Calculated properties

Formula & Space group & Case & Functional & Remark & Result \\
\hline
HfFeIrGa & F-43m & (110) slab, 8.7 Å film & HSE06 & - & calculated VBM–CBM gap 0.0 eV \\
RuPd7 & Fm-3m & Mo_{Ru} center, 1 in 4 & HLE17 & doubtful & average DOS within approximately ±0.4 eV of the Fermi level 1.509 states/eV per atom \\